DFT results

When an In atom (bonded to 5 O and 1 H; to 5 O without the defect; 1.96 Å from the defect) at interstitial H (charge -1; as H on metal; nearest metals Zn at 1.6 Å, In at 2.0 Å, Ga at 2.9 Å, Ga at 3.1 Å and In at 3.3 Å) in amorphous InGaZnO4 of low density (5.24 g/cm³) is calculated with HSE06 on r2SCAN geometries (remark: such values missed their lab check, which had only other elements; a learned potential made the glass; usually not the lowest form at this charge), the ¹¹⁵In NMR quadrupolar coupling parameter C_Q is -89 MHz.